According to ωB97M-V//ωB97X-D3(BJ), the gas-phase dissociation Si(NEtMe)(OMe)3⁺ → Si(NEtMe)(OMe)2⁺ + OCH3 (remark: not checked against measurements) has an energy change on dissociation at 0 K of 3.14 eV.
According to HSE06 on r²SCAN geometries, a Ga atom (bonded to 4 O; 2.76 Å from the defect) at interstitial H (charge -1; as H on metal; nearest metals Zn at 1.8 Å, Zn at 2.0 Å, Ga at 2.0 Å, Ga at 2.8 Å and Zn at 3.1 Å) in amorphous InGaZnO4 generated with a cooling rate of 3 K/ps (remark: such values missed their lab check; a learned potential made the glass; usually not the lowest form at this charge; the sign means little, as η is near 1) has a ⁷¹Ga C_Q of 25.1 MHz.